With r²SCAN, we obtain for Ni7Mg [Fm-3m] (-1% biaxial strain in the (001) plane) (remark: doubtful) a magnetic moment per atom of 0.51 Bohr magnetons per atom.

With r²SCAN, we obtain for Ag6HfMg3Ti2 [Cmmm] (+2% axial strain along [100] at fixed cross-section) a magnetic moment per atom of 0.27 Bohr magnetons per atom.

Calculations on FeMnNi5Pt [Amm2] (at the lattice parameters of MnFeCoNi5) with HSEsol yield a magnetic moment per atom of 1.43 Bohr magnetons per atom.

Calculations on NpSn3 [P4/mmm] (+1.5% equibiaxial strain in (100), other strain components zero) with GGA-PBEsol yield a magnetic moment per atom of 0.00 Bohr magnetons per atom.

With PBEsol+U, we obtain for Cl2CrF4La [I4/mmm] (ferromagnetic order) a magnetic moment per atom of 0.38 Bohr magnetons per atom.

With r²SCAN, we obtain for HfO4V [P-421m] (at the lattice parameters of HfNbO4) a magnetic moment per atom of 0.17 Bohr magnetons per atom.

With r²SCAN+SOC, we obtain for CoFeTaTi [F-43m] ((001)-plane biaxial strain: -3%) a magnetic moment per atom of 0.46 Bohr magnetons per atom.

With LDA, we obtain for Cl6CoNi [P-31m] (uniaxial strain ε = +2% along [0001]) a magnetic moment per atom of 0.13 Bohr magnetons per atom.

Calculations on Fe3GaZn2 [P4/mmm] with GGA-PBEsol (remark: doubtful) yield a magnetic moment per atom of 0.98 Bohr magnetons per atom.

With HSE06+SOC, we obtain for KNaMnH6 [P4/nmm] a magnetic moment per atom of 0.33 Bohr magnetons per atom.

Calculations on HgMnSeTe [P3m1] with HSE yield a magnetic moment per atom of 1.25 Bohr magnetons per atom.

Calculations on CCdMnSc2 [P4/mmm] with HSE yield a magnetic moment per atom of 0.00 Bohr magnetons per atom.

With DD-RSH-CAM, we obtain for cubic perovskite caesium manganese chloride a magnetic moment per atom of 0.00 Bohr magnetons per atom.

With HISS, we obtain for triiron boride [I-42m] (-3.6% equibiaxial strain in (100), other strain components zero) a magnetic moment per atom of 1.89 Bohr magnetons per atom.

Calculations on ZnMn2CrO6 [R3] (+1.5% biaxial strain in the (0001) plane, other dimensions held) with GGA-PBEsol yield a magnetic moment per atom of 0.40 Bohr magnetons per atom.

Calculations on As2IrMnSr [F222] (+1.6% axial strain along [001] at fixed cross-section) with GGA-PBEsol yield a magnetic moment per atom of 0.00 Bohr magnetons per atom.

Calculations on AgF6LiV [P312] (at the lattice parameters of NaLiVF6) with GGA-PBEsol yield a magnetic moment per atom of 0.11 Bohr magnetons per atom.

With r²SCAN, we obtain for GeCu3O4 [Pc] a magnetic moment per atom of 0.13 Bohr magnetons per atom.

With BEEF-vdW, we obtain for Au2V [Immm] (remark: not the ground state; doubtful: it relaxed to a cell whose proportions differ from the given one's by over 8%) a magnetic moment per atom of 0.71 Bohr magnetons per atom.

Calculations on CsRbMnF5 [Pmmm] with CAM-B3LYP yield a magnetic moment per atom of 0.50 Bohr magnetons per atom.

Calculations on Fe7Ni5 [Pmm2] with HSE yield a magnetic moment per atom of 2.03 Bohr magnetons per atom.

Calculations on VSn2PtSe8 [P3m1] with LDA yield a magnetic moment per atom of 0.10 Bohr magnetons per atom.

Calculations on AuV [P4/mmm] with SCAN yield a magnetic moment per atom of 0.00 Bohr magnetons per atom.

Calculations on Co4FeNi8 [C2/m] (P = 6 GPa) with BEEF-vdW yield a magnetic moment per atom of 1.08 Bohr magnetons per atom.